crystal & space group & method & result \\
\hline
NbMo$_2$ & I4/mmm & r2SCAN & wavelength (dip in reflectance) 560 nm; reflectance (dip in reflectance) 56 % \\
La6FeBi2 & Fm-3m & r2SCAN+rVV10 & unscreened plasma energy of free electrons 2.97 eV; lowest plasmon 9.94 eV; sunlight absorbed by an opaque piece 44 %; daylight through a 10 nm film 23 %; mean interband ε2 from 800 to 2500 nm 39 \\
V2FeNi & P4/mmm & r2SCAN & electrons per atom (filled shells, V 3d) 3.9; band centre from the Fermi level (filled shells, V 3d) -2.25 eV; electrons per atom (filled shells, Fe 3d) 6.8; band centre from the Fermi level (filled shells, Fe 3d) -2.89 eV; electrons per atom (filled shells, Ni 3d) 8.8; band centre from the Fermi level (filled shells, Ni 3d) -2.67 eV \\
K$_2$PuSe$_3$ & C2/m & r2SCAN+rVV10 & net magnetic moment 0.00 μB/atom \\